Task: estimate the HSE06 hybrid DFT result for BiIn₃Pd₂ [Fmm2].
Answer: formation energy from the elements -0.47 eV per atom

Q: What does r2SCAN+rVV10 give for SnZrSe₂Te₂ [P3̄m1]?
A: The formation energy from the elements is -0.74 eV per atom.

Task: estimate the DFT-LDA result for Ni₂PtCo₃ [P3m1].
Answer: formation energy from the elements 0.07 eV per atom

Q: What does DFT-LDA give for SnCd₂S₃ [P3̄m1]?
A: The formation energy from the elements is -0.66 eV per atom.

Task: estimate the PBEsol+D3(BJ) result for CH₈N₄O₄Te [P1̄] (remark: doubtful: it includes the strain energy of another functional's geometry).
Answer: formation energy from the elements -0.57 eV per atom

Q: What does SG4 give for BiGaRbH [P3m1]?
A: The formation energy from the elements is -0.20 eV per atom.

Q: What does r2SCAN meta-GGA give for InCdBi [Pnma]?
A: The formation energy from the elements is 0.08 eV per atom.

Q: What does TM give for Al₃Rh₅ [Cmmm] (remark: doubtful: it includes the strain energy of another functional's geometry)?
A: The formation energy from the elements is -0.73 eV per atom.

Task: estimate the PBEsol+D3(BJ) result for Ba2OHI [P-1] (P-1 order with 57% unlike pairs) (remark: doubtful: it includes the strain energy of another functional's geometry).
Answer: formation energy from the elements -2.11 eV per atom

Q: What does TM give for Zn₂Mg₂S₃Te [Pmmm]?
A: The formation energy from the elements is -0.87 eV per atom.

Q: What does HSE06 hybrid DFT give for SnAg₂PbS₄ [I222]?
A: The formation energy from the elements is -0.34 eV per atom.

Q: What does MACE-MPA-0+D3(BJ) (machine-learned potential) give for ZnMg₅S₄Te₂ [P3m1]?
A: The formation energy from the elements is -1.10 eV per atom.

Task: estimate the revTPSS result for ZnCuSn2O6 [R3] (remark: doubtful: it includes the strain energy of another functional's geometry).
Answer: formation energy from the elements -1.39 eV per atom

Q: What does HSE06 hybrid DFT give for SnNiAu₂ [P4/nmm] (remark: doubtful: it relaxed to a cell whose proportions differ from the given one's by over 8%)?
A: The formation energy from the elements is -0.08 eV per atom.

Q: What does WC give for AuInGeSe4 [I-4]?
A: The formation energy from the elements is -0.24 eV per atom.

Q: What does rSCAN give for CrCdTlI₆ [P312] (remark: doubtful: it includes the strain energy of another functional's geometry)?
A: The formation energy from the elements is -0.80 eV per atom.